First-principles data

1. dissociative ionization of gaseous B2(OH)4 to HOBB(OH)2⁺ + OH + 2e⁻ by electron impact, parent molecule: tetrahydroxydiboron: ωB97M-V//ωB97X-D3(BJ) (remark: not checked against measurements; a structure keeps a stray imaginary mode) thermodynamic threshold (T = 0 K) 12.35 eV
2. gas-phase dissociative ionization e⁻ + Zr(MeCp)(OMe) → Zr(MeCp)⁺ + OCH3 + 2 e⁻: r2SCAN-D4//ωB97X-D3(BJ) (remark: not checked against measurements) thermodynamic threshold (T = 0 K) 10.34 eV
3. gas-phase dissociative ionization e⁻ + HfCpBr → HfCp + Br⁺ + 2 e⁻: ωB97M-V//ωB97X-D3(BJ) (remark: not checked against measurements; a ground state's spin is unsure; spin-contaminated) thermodynamic threshold (T = 0 K) 16.46 eV
4. electron ionization of gaseous Ru(CO)3(N2) with neutral loss of Ru(CO)2(N2) to leave CO⁺ and 2 free electrons: CCSD(T)//ωB97X-D3(BJ) (remark: not checked against measurements; some of this molecule's thresholds have a large triples correction) thermodynamic threshold (T = 0 K) 15.62 eV
5. the gas-phase dissociative electron attachment e⁻ + Hf(NEtMe) → Hf + NEtMe⁻: ωB97M-V//ωB97X-D3(BJ) (remark: not checked against measurements; an atom's spin-orbit lowering may be too small) thermodynamic threshold (T = 0 K) 3.26 eV
6. the gas-phase ion-pair formation e⁻ + AlCl(OEt) → AlCl⁻ + OEt⁺ (rearranged) + e⁻: CCSD(T)//ωB97X-D3(BJ) (remark: not checked against measurements) thermodynamic threshold (T = 0 K) 9.01 eV
7. process e⁻ + SiF3(NH2) → SiF3⁻ + NH2 (DEA, gas phase): PBE0-D3(BJ)//ωB97X-D3(BJ) (remark: not checked against measurements) thermodynamic threshold (T = 0 K) 2.61 eV
8. gas-phase dissociative ionization e⁻ + Et2S2 → CH3CH2SSCH2CH2 + H⁺ + 2 e⁻, parent molecule: diethyl disulfide: CCSD(T)//ωB97X-D3(BJ) (remark: not checked against measurements) thermodynamic threshold (T = 0 K) 17.86 eV
9. gas-phase DEA reaction GeCl3(NH2) + e⁻ → GeCl2(NH2)⁻ + Cl: B2GP-PLYP-D3(BJ)//ωB97X-D3(BJ) (remark: not checked against measurements) thermodynamic threshold (T = 0 K) 0.77 eV
10. the gas-phase dissociative electron attachment e⁻ + AlHPh → AlH + Ph⁻: ωB97M-V//ωB97X-D3(BJ) (remark: not checked against measurements) thermodynamic threshold (T = 0 K) 1.15 eV
11. gas-phase dissociative ionization e⁻ + TaMe4 → TaMe3 + CH3⁺ + 2 e⁻: ωB97M-V//ωB97X-D3(BJ) (remark: not checked against measurements; a structure keeps a stray imaginary mode; a ground state's spin is unsure; spin-contaminated) thermodynamic threshold (T = 0 K) 12.80 eV
12. the gas-phase dissociative electron attachment e⁻ + Sn(OMe)4 → Sn(OMe)3 + OCH3⁻: PBE0-D3(BJ)//ωB97X-D3(BJ) (remark: not checked against measurements) thermodynamic threshold (T = 0 K) 1.46 eV
13. gas-phase negative ion formation via e⁻ + TaOCl → TaO + Cl⁻: PBE0-D3(BJ)//ωB97X-D3(BJ) (remark: not checked against measurements; a ground state's spin is unsure; lacks the spin-orbit correction) thermodynamic threshold (T = 0 K) 1.10 eV
14. the gas-phase dissociative ionization e⁻ + As2H4 → AsH2AsH + H⁺ + 2 e⁻, parent molecule: diarsane: ωB97M-V//ωB97X-D3(BJ) thermodynamic threshold (T = 0 K) 16.48 eV
15. gas-phase dissociative ionization e⁻ + Al(NEt2)2 → Al(NEt2)⁺ + NEt2 + 2 e⁻: PBE0-D3(BJ)//ωB97X-D3(BJ) (remark: not checked against measurements) thermodynamic threshold (T = 0 K) 9.40 eV
16. gas-phase negative ion formation via e⁻ + RhBr4 → RhBr3 + Br⁻: ωB97M-V//ωB97X-D3(BJ) (remark: not checked against measurements; a ground state's spin is unsure) thermodynamic threshold (T = 0 K) -1.85 eV
17. electron-impact ion-pair formation from gas-phase ScCl3(OH2) giving ScCl2(OH2)⁺ and Cl⁻: PBE0-D3(BJ)//ωB97X-D3(BJ) (remark: not checked against measurements) thermodynamic threshold (T = 0 K) 7.91 eV
18. H⁻ formation from gas-phase PH by electron attachment with loss of atomic P: r2SCAN-D4//ωB97X-D3(BJ) (remark: not checked against measurements) thermodynamic threshold (T = 0 K) 2.43 eV
19. gas-phase dissociative ionization e⁻ + CuCp(PF3) → Cu(PF3) + Cp⁺ + 2 e⁻: PBE0-D3(BJ)//ωB97X-D3(BJ) (remark: not checked against measurements) thermodynamic threshold (T = 0 K) 12.00 eV
20. gas-phase ion-pair formation e⁻ + InCl3(py) → InCl3⁻ + pyridine⁺ + e⁻, py: pyridine: B2GP-PLYP-D3(BJ)//ωB97X-D3(BJ) (remark: not checked against measurements) thermodynamic threshold (T = 0 K) 8.20 eV
21. reaction ReH(g) + e⁻ → Re⁺(g) + H⁻(g) + e⁻: B2GP-PLYP-D3(BJ)//ωB97X-D3(BJ) (remark: not checked against measurements) thermodynamic threshold (T = 0 K) 9.36 eV
22. the gas-phase dissociative ionization e⁻ + AlMe2(iPr) → AlMe(iPr) + CH3⁺ + 2 e⁻: ωB97M-V//ωB97X-D3(BJ) (remark: not checked against measurements) thermodynamic threshold (T = 0 K) 13.36 eV
23. gas-phase reaction e + HfH3Cl → HfH3 + Cl⁺ + 2e: ωB97M-V//ωB97X-D3(BJ) (remark: not checked against measurements) thermodynamic threshold (T = 0 K) 18.61 eV
24. gas-phase negative ion formation via e⁻ + NbOBr → NbBr + O⁻: ωB97M-V//ωB97X-D3(BJ) (remark: not checked against measurements) thermodynamic threshold (T = 0 K) 5.95 eV